First-principles data

crystal & space group & theory & remark & ΔE$_f$ [eV per atom] \\
\hline
Rh$_2$NiCu & Cm & DFT-r2SCAN & doubtful: it includes the strain energy of another functional's geometry & 0.11 \\
K$_2$FeSi$_2$O$_6$ & C222$_1$ & PBE+U & - & -2.68 \\
Pd$_2$InP & Pmn2$_1$ & DFT-r2SCAN & - & -0.47 \\
LaTi$_2$NbO$_7$ & Cmcm & optB88-vdW & doubtful: it includes the strain energy of another functional's geometry & -3.24 \\